We ran PBEsol + Boltzmann transport on the clean, atomically smooth (321) surface of body-centered cubic molybdenum ((1×1) slab) (remark: the same calculation in r2SCAN missed its lab check) and found that its diffusivity of surface scattering, 1 - p (0 if perfectly specular) is 0.599, its one surface's contribution to (ρ − ρ0)d in a thick film, averaged over all current directions is 6.58 μΩ cm nm, its thickness-normalized surface resistivity contribution, Δρ·t per surface, thick film, [1-1-1] current direction is 4.22 μΩ cm nm, its thickness-normalized surface resistivity contribution, Δρ·t per surface, thick film, [1-45] current direction is 8.93 μΩ cm nm, its pre-relaxation diffuseness 1 - p of electron scattering (0 if perfectly specular) is 0.592 and its excess resistivity × film thickness per surface, thick-film limit, assuming completely diffuse surface scattering is 10.97 μΩ cm nm.